Calculated properties

1. O vacancy in the interfacial region of orthorhombic HfO2(100) on amorphous SiO2, 5.8 Å into the orthorhombic HfO2 from interface 1, total charge 0, reaction: among the atoms of the O vacancy + H2, a step that breaks Hf-H and forms Hf-H and Hf-H: RPBE (remark: one path at one site in one model; not checked against measurements) final-state energy relative to the isolated neutral site and gas-phase H2 -0.75 eV